Computed values

With rev-vdW-DF2, we obtain for Br_Se in WMoS3Se in R3m, rhombohedral (under -1.5% of biaxial strain in the (0001) plane (on the ordered crystal's own axes), 1 in 4) a unit cell dimension a of 3.157 Å, a c lattice constant of 38.06 Å, a mean distance between the dopant and its 3 nearest neighbours of 2.652 Å and a volumetric strain based on volume per atom of 0.665 %.

With SevenNet-0 (machine-learned potential), we obtain for a neutral N vacancy in rock-salt HfN in Fm-3m (32-atom cell, Hf-rich) a defect formation energy of -0.71 eV.

With LDA, we obtain for the (10-10) surface of Zr3CN2 in P-3m1 (8.5 Å film) (remark: doubtful: it includes the strain energy of another functional's geometry) a γ_surf of 3.26 J/m2.

With r²SCAN+D4, we obtain for V_Bi⁰ in tetragonal bismuth oxide bromide in P4/nmm, tetragonal (24-atom cell) (remark: doubtful) a M_tot per cell of 1.06 Bohr magnetons.

Calculations on a sheet of In2SeS in R3m (2 layers) with PBE+D3(BJ) yield an energy of cleavage of 0.31 J/m2.

With PBEsol0, we obtain for In2Ga3P2As3 in Cm a theoretical largest Eg near the Fermi energy of 2.159 eV and a theoretical HOMO-LUMO energy gap ΔEHL of 2.159 eV.

Calculations on a (10-10)-oriented surface of cadmoselite (cadmium selenide) (7.5 Å film) with HSE06@PBE yield an ionization energy of 6.21 eV. Measurements on CdSe (P63mc) find an ionisation energy of 6.65 eV.

Calculations on the (110) surface of Au2CuSn in P4mm (5.0 Å film) with GGA-PBEsol yield a near-Fermi-level density of states (DOS, window half-width ≈ 0.2 eV) of 0.489 states/eV per atom.

Calculations on Pb2SSe in C2/m with LDA yield a minimum optical phonon frequency ω_min at the Γ point (imaginary modes negative) of 40.84 cm-1.

Calculations on a (100)-oriented surface of ordered Ge0.5Si0.5O2 in P-42_1m, tetragonal (4.4 Å film) with GGA-PBE yield a ⟨dNN⟩ of 1.681 Å, an extent of the slab's atomic coordinates along the surface normal of 3.815 Å and a minimum interatomic distance of 1.632 Å.

Calculations on PtAu in P-6m2, hexagonal with r²SCAN yield a near-Fermi-level density of states (DOS, window half-width ≈ 0.2 eV) of 0.453 states/eV per atom and an average Fermi velocity of 8.151 10⁵ m/s.

Calculations on H_i⁰ in ordered InP0.75Sb0.25 in P-43m, cubic (32-atom cell, from the pure elements) with GGA-PBEsol yield a defect formation energy of 1.16 eV.